With HSE06, we obtain for Nb2Na2Se3S in No. 156 a heat of formation of -1.22 eV per atom.

With BEEF-vdW, we obtain for Heusler FeCo2In in Fm-3m a heat of formation of 0.07 eV per atom.

With r2SCAN-L, we obtain for HgAg2Pd4 in No. 71 a heat of formation of -0.09 eV per atom.

Calculations on SnCo2Pd5 in No. 139 with MACE-MPA-0 (machine-learned potential) yield a heat of formation of -0.19 eV per atom.

Calculations on InFe2Si in No. 123 (FM state) with TM yield a heat of formation of -0.13 eV per atom.

Calculations on ordered Fe3Ga0.5In0.5 in No. 123 with PBEsol yield a heat of formation of 0.02 eV per atom.

Calculations on Sn5RhU in No. 123 with LDA yield a heat of formation of -0.17 eV per atom.

With PET-OMat-S (machine-learned potential), we obtain for PtCaSi3 in No. 65 a heat of formation of -0.58 eV per atom.

With PBEsol, we obtain for RaSrCaFeSe6 in F-43m a heat of formation of -1.03 eV per atom.

Calculations on TiSc4Te3 in No. 221 with GAM (remark: doubtful) yield a heat of formation of -0.02 eV per atom.

With LDA, we obtain for Li2SiTe3 in No. 44 (remark: doubtful: it includes the strain energy of another functional's geometry) a heat of formation of -0.48 eV per atom.

Calculations on La2Ba2O5 in No. 123 with LDA yield a heat of formation of -3.10 eV per atom.